Calculated properties

| Formula | Symmetry | System | Method | Remark | Result |
|---|---|---|---|---|---|
| Ga2AlN2As | Imm2 | - | rMGGAC | - | density of states N(E) averaged over approximately E_F ± 0.2 eV 0.058 states/eV per atom |
| Cl1 F2 Na1 Sn1 | P2_1/m | - | PET-MAD-S 1.6 (machine-learned potential) | - | compression modulus 28 GPa |
| Cu2GeTe3 | Cm | - | DFT (r2SCAN) | - | density of states N(E) averaged over approximately E_F ± 0.4 eV 0.199 states/eV per atom |
| perovskite RbCaH3 | - | yttrium substitutional on calcium, sublattice concentration 1/8 | DFT (r2SCAN) | doubtful | total spin moment m_s of the cell 0.333 Bohr magnetons; maximum local spin moment 0.053 Bohr magnetons |
| Al1 La1 Lu2 O6 (110) surface | Pmn2_1 | t_film = 9.3 Å | hybrid DFT (HSE06) | - | surface formation energy 0.61 J/m^2 |
| Ni1 Si1 | Pmmn | gallium substitutional on nickel, sublattice concentration 1/16 | DFT (r2SCAN) | - | density of states N(E) averaged over approximately E_F ± 0.4 eV 0.336 states/eV per atom |
| Al9 Mg1 Sc2 | P4/mmm | tungsten substitutional on scandium, sublattice concentration 1/8 | DFT-PBEsol | - | energy of substitution 2.14 eV |
| Ge2 Si5 | C2/m | aluminum substitutional on silicon (site 3 of 5), sublattice concentration 1/30 | DFT (r2SCAN) | - | unit cell dimension a 17.01 angstrom; cell length b 3.897 angstrom; lattice parameter c 9.549 angstrom; average distance from the dopant site to its 4 nearest neighbors 2.432 angstrom; relative change in volume per atom 0.611 % |
| As1 Sc1 Sr1 | P4/nmm | neutral missing scandium atom, supercell size: 48 atoms | r2SCAN+rVV10 | - | density of states N(E) averaged over approximately E_F ± 0.4 eV 0.779 states/eV per atom |
| Li1 Mn3 Na1 Te4 | Cm | - | rev-vdW-DF2 | doubtful: it includes the strain energy of another functional's geometry | E_form -0.24 eV/atom |
| Nb2 Ru5 Ti3 (110) surface | P2/m | t_film = 5.6 Å | DFT (r2SCAN) | - | theoretical E_g 0.00 eV |
| Ba4 Br2 Pd1 Pt1 | P2/m | neutral missing platinum atom, supercell size: 32 atoms | N12 | - | density of states N(E) averaged over approximately E_F ± 0.4 eV 0.559 states/eV per atom |
| Zn3GaO4 | I-42m | - | DFT (r2SCAN) | - | density of states N(E) averaged over approximately E_F ± 0.4 eV 0.100 states/eV per atom |
| Si3 Ti2 | Fmmm | antimony substitutional on silicon (site 1 of 2), sublattice concentration 1/18 | DFT-PBEsol | - | energy of substitution 0.54 eV |
| Mn3AuN | Pm-3m | C substituting for N, 1 in 8 | DFT (r2SCAN) | not the ground state | energy of substitution 1.37 eV |
| β′-MoO3 | - | germanium substitutional on molybdenum (site 2 of 2), sublattice concentration 1/8 | DFT (r2SCAN) | - | unit cell dimension a 7.249 angstrom; cell length b 7.572 angstrom; lattice parameter c 10.48 angstrom; average distance from the dopant site to its 4 nearest neighbors 1.857 angstrom; relative change in volume per atom -1.820 % |
| kagome-staircase Ni3V2O8 | - | - | vdW-DF-cx | doubtful: it includes the strain energy of another functional's geometry | E_form -1.78 eV/atom |
| Ca2 Ga4 Ir1 Pd3 | P-4m2 | neutral iridium-on-palladium antisite (4-fold site), supercell size: 30 atoms | BEEF-vdW | - | density of states N(E) averaged over approximately E_F ± 0.4 eV 0.410 states/eV per atom |
| Ir1 Mg2 Zn2 (110) surface | C2/c | t_film = 8.5 Å | r2SCAN-L | - | density of states N(E) averaged over approximately E_F ± 0.2 eV 0.391 states/eV per atom |
| At1 Bi1 | C2/m | selenium substitutional on bismuth (3-fold site), sublattice concentration 1/12 | r2SCAN+D3(BJ) | doubtful | energy of substitution 0.08 eV |
| B1 HfC | - | bismuth substitutional on hafnium, sublattice concentration 1/16 | r2SCAN+SOC | - | density of states N(E) averaged over approximately E_F ± 0.4 eV 0.195 states/eV per atom |
| Ti6Ru7Al16 | Fm-3m | neutral Ru vacancy (site 2 of 2), 29-atom cell | TM | - | density of states N(E) averaged over approximately E_F ± 0.4 eV 0.701 states/eV per atom |
| La2 Mg1 N2 (101) surface | I4/mmm | t_film = 10.8 Å | hybrid DFT (HSE06) | - | electron work function 2.42 eV |
| Hf1 Se4 Te1 | - | chlorine substitutional on selenium (next to 2 Hf and 1 Te) in a sheet, sublattice concentration 1/24 | DFT (r2SCAN) | doubtful | energy of substitution -0.26 eV |